First-principles data

According to r2SCAN, La2O2Se (No. 164) ((10-10) biaxial strain, ε = +0.5%) has a directionally averaged hole effective mass (harmonic mean) of 1.001 m_e, an E_strained − E_unstrained of 0.472 meV per atom and a ⟨σ_∥⟩ (tension positive) of 0.880 GPa. At the RPBE+D3 level, In5AlP6 (No. 156) shows a directionally averaged hole effective mass (harmonic mean) of 0.173 m_e. According to vdW-DF-C09, Ba2TlReO6 (No. 225) has a directionally averaged hole effective mass (harmonic mean) of 0.339 m_e. According to PBE, Ca6PSbCl6 (No. 123) has a directionally averaged hole effective mass (harmonic mean) of 0.403 m_e, a G_Hill of 23.41 GPa, a Young's modulus (Voigt–Reuss–Hill average) of 57.58 GPa, a single-crystal elastic constant C11 of 81.75 GPa and a single-crystal elastic constant C12 of 12.30 GPa. At the PBEsol level, Hf2SnO6 (P-3m1) (at 10 GPa) shows a directionally averaged hole effective mass (harmonic mean) of 0.965 m_e. At the LDA level, Ga2PAs (No. 31) shows a directionally averaged hole effective mass (harmonic mean) of 0.149 m_e. According to PBEsol, K2SnF4 (No. 139) has a directionally averaged hole effective mass (harmonic mean) of 0.421 m_e. At the PW91 level, LiCuCl2 (R-3m) (at 9 GPa) shows a directionally averaged hole effective mass (harmonic mean) of 1.431 m_e. According to vdW-DF-cx, In3GaO6 (No. 146) (remark: doubtful) has a directionally averaged hole effective mass (harmonic mean) of 1.633 m_e. According to PBEsol, CsCdF2I (Pmmm) (+0.5% biaxial strain in the (001) plane) has a directionally averaged hole effective mass (harmonic mean) of 0.718 m_e. According to PBE+D3, Al4TeSe2S (No. 156) has a directionally averaged hole effective mass (harmonic mean) of 0.313 m_e. At the PBE level, SnSi2Ge3 (No. 9) ((001) biaxial strain, ε = +0.75%) (remark: doubtful: the gap is so narrow that the bands may be inverted) shows a directionally averaged hole effective mass (harmonic mean) of 0.053 m_e.